Simulation summary

Crystal	System	Theory	Smallest Au–Br Wiberg bond index (WBI)	max. WBI(Au–Br)	WBI for the Au–O_water bond
aqueous [AuBr3(H2O)]	square planar, singlet	ωB97M-V/SMD//B3LYP-D4 with no outer waters	0.45	0.64	0.22